{"formula": "amorphous HfOF2 (a-HfOF2)", "case": "ligand transfer F* + SiCl2(CH3)2 → Cl* + SiFCl(CH3)2, which hands Cl to a top Hf atom (originally bonded to 6 F), surface unit cell of 1.39 nm²", "xc": "r²SCAN+rVV10", "remark": "one site of one small amorphous model", "length of the new Cl-Hf bond in the product [Å]": 2.30}